Computed values

Q: What does r2SCAN+rVV10 give for rock-salt MgO:Zr with 1 Zr_Mg and 1 Mg vacancy in 16 formula units (minimum-energy configuration among those examined, no residual stress, sp. gr. I4/mmm) (remark: not checked against measurements)?
A: The average Mg bond length is 2.100 Å, the shortest Mg–X bond (X = any bonded atom) is 1.976 Å, the ECN of Mg is 5.8, the maximum Mg displacement from the ideal position is 0.14 Å, the average Zr bond length is 2.077 Å and the shortest Zr–X bond (X = any bonded atom) is 2.047 Å.